Computed values

Al₂CuAg in R3m; TPSS; near-Fermi-level density of states (DOS, window half-width ≈ 0.2 eV) 0.277 states/eV per atom; average Fermi velocity 9.079 10⁵ m/s
Al₂GaAsP₂ in P3m1; r2SCAN+rVV10; calculated lowest direct band-gap energy E_dir 2.055 eV
GeSi3 in Fmm2, +2% uniaxial strain along [100]; r²SCAN; a 3.956 Å; lattice parameter b 9.406 Å; lattice constant c 9.506 Å; ρ_calc 2.946 g/cc; mean nearest-neighbour (NN) spacing 2.377 Å; minimum first-shell coordination distance d_min of Ge 2.400 Å
WGeC₂ in P4̄m2; SCAN; E_f 0.78 eV per atom